First-principles data

| Crystal | Symmetry | System | Method | Remark | Orientationally averaged effective hole mass (harmonic average) [m₀] |
|---|---|---|---|---|---|
| ordered Ta0.5Nb0.5AsO5 | Pm, monoclinic | - | GGA-PBE | doubtful | 5.385 |
| rhombohedral BiAlO3 | R3c, rhombohedral | +2.4% axial strain along [0001] at fixed cross-section | vdW-DF2 | - | 2.027 |
| ordered In0.75Al0.25N | Pm, monoclinic | - | GLLB-SC | - | 0.275 |
| ordered Zr0.5Ti0.5O2 | Cm, monoclinic | +1.6% [010] uniaxial strain | GGA-PBEsol | doubtful | 6.904 |